DFT results

compound; symmetry; theory; result
CeBaN2; P63/mmc, #194; DFT (r2SCAN); "ρ_calc 6.83 g/cc; energy above the convex hull of competing phases 18 meV/atom; crystal binding energy relative to isolated atoms 5.16 eV/atom"
BeAg2SiS4; I-4, #82; hybrid DFT (HSE06); average volume per atom 19.2 Å³/atom
caesium magnesium fluoride; P63/mmc, #194; hybrid DFT (HSE06); theoretical Eg 9.04 eV
CoFe5B2 (1 1 0) surface; Pmmn, #59; DFT (r2SCAN); surface energy γ 2.50 J m⁻²
zinc-blende technetium mononitride; -; r2SCAN+rVV10; magnetization M 0.00 μB per atom
GaAl(H2S)BrCl5·H2O; P21, #4; hybrid DFT (HSE06); theoretical minimum direct band gap 5.49 eV
CoTiB; P-62m, #189; DFT (r2SCAN); "ρ_calc 6.44 g/cc; energy above the convex hull of competing phases 17 meV/atom; crystal binding energy relative to isolated atoms 5.88 eV/atom; Fermi-level density of states 0.27 per eV per atom"
Ba3Mn7O10; Pmmm; r2SCAN+U; bulk modulus K 117 GPa